DFT results

crystal & space group & case & theory & remark & result \\
\hline
Ru5Ni3 & Cmmm & - & LDA & - & N(E) within ~0.2 eV of EF 1.300 states/eV per atom \\
Ag2Nb3 & P6_3/mmc, no. 194 & - & MS0 & - & N(E) within ~0.2 eV of EF 0.782 states/eV per atom \\
GaZnMg4 & P4/mmm, no. 123 & +3% uniaxial strain along [100], other dimensions held & SCAN+rVV10 & - & N(E) within ~0.2 eV of EF 0.367 states/eV per atom \\
RuP & Immm & - & LDA & - & N(E) within ~0.2 eV of EF 0.441 states/eV per atom; average vF 5.191 10⁵ m/s \\
Bi2O2Te & I4/mmm, no. 139 & +2.4% biaxial strain in the (100) plane, other dimensions held & LDA & - & N(E) within ~0.2 eV of EF 0.078 states/eV per atom \\
Ru2Mo & C2/m, no. 12 & +3% uniaxial strain along [100] & r²SCAN+rVV10 & - & N(E) within ~0.2 eV of EF 0.797 states/eV per atom \\
T′-La2CuO4 & I4/mmm & - & PBEsol & - & N(E) within ~0.2 eV of EF 0.126 states/eV per atom \\
CuHfGeSi & P4/nmm, no. 129 & - & LDA & - & N(E) within ~0.2 eV of EF 0.395 states/eV per atom \\
SnHf2 & I4/mmm, no. 139 & +3% biaxial strain in the (001) plane, other dimensions held & PBEsol & doubtful: the average over energy may be far from the value at the Fermi level itself, and can even change the other way & N(E) within ~0.2 eV of EF 0.536 states/eV per atom \\
Zr3W2N5 & P-6m2, no. 187 & - & WC & - & N(E) within ~0.2 eV of EF 0.260 states/eV per atom \\
AlFeSi2 & Cmcm, no. 63 & - & r²SCAN-L & - & N(E) within ~0.2 eV of EF 0.364 states/eV per atom \\
Ti2Ge & I4/mcm & - & PBEsol & - & N(E) within ~0.2 eV of EF 0.525 states/eV per atom; Voigt–Reuss–Hill shear modulus 97.79 GPa; Young's modulus (Voigt–Reuss–Hill average) 237.8 GPa; elastic stiffness constant C11 239.8 GPa; elastic stiffness constant C12 90.45 GPa; elastic stiffness constant C13 80.30 GPa \\
PdIr3Mn & Imm2, no. 44 & on the lattice of MnCo3Pd & LDA & - & N(E) within ~0.2 eV of EF 0.885 states/eV per atom \\
Al2Mn3PdZr2 & P3m1, no. 156 & spins ferromagnetic & PBEsol & - & N(E) within ~0.2 eV of EF 1.053 states/eV per atom; electron spin polarization in an energy window around EF -28.26 %; maximum local spin moment 2.925 μ_B \\
Gd3Sn7 & Cmmm & - & PBEsol & - & N(E) within ~0.2 eV of EF 0.478 states/eV per atom; electron spin polarization in an energy window around EF -25.61 %; Voigt–Reuss–Hill shear modulus 37.64 GPa; Young's modulus (Voigt–Reuss–Hill average) 94.39 GPa; maximum local spin moment 7.008 μ_B; ν (Hill average) 0.254 \\
NbHf5C3 & P31m, no. 157 & - & r2SCAN & - & N(E) within ~0.2 eV of EF 0.729 states/eV per atom \\